DFT results

With B3LYP, we obtain for CuBiCl4 (C2/m) a calculated E_g (direct) of 2.007 eV. With LDA, we obtain for K3InCl6 (potassium indium chloride) (Fm-3m) (under 4.5 GPa) a calculated E_g (direct) of 3.985 eV. Calculations on cubic TiPbO3 (Pm-3m) with PBE yield a calculated E_g (direct) of 1.645 eV. Calculations on SnMgS2 (tin magnesium sulfide) (P4mm) with MS2 yield a calculated E_g (direct) of 1.388 eV. With r2SCAN, we obtain for Li2PdBr4 (lithium palladium bromide) (P4/mmm) a calculated E_g (direct) of 0.986 eV. With GW (G0W0@PBE), we obtain for ordered Ga0.75Al0.25As (Amm2) (under 6 GPa) a calculated E_g (direct) of 1.748 eV. In experiments on Ga0.75Al0.25As (alloy, F-43m), the band gap is 1.81 eV (film, 300 K, direct, reflectivity). With PBE+D3, we obtain for RbKFBr (Pmmm) (under 1 GPa) a calculated E_g (direct) of 4.719 eV. Calculations on CuPt-ordered InGaAs2 (R3m) with HSEsol yield a calculated E_g (direct) of 0.154 eV. Experiment gives Ga0.5In0.5As (alloy, F-43m) a band gap of 0.72 eV (polycrystal, 300 K, direct, n = 5e16 to 2.5e18 cm-3, photoconductivity).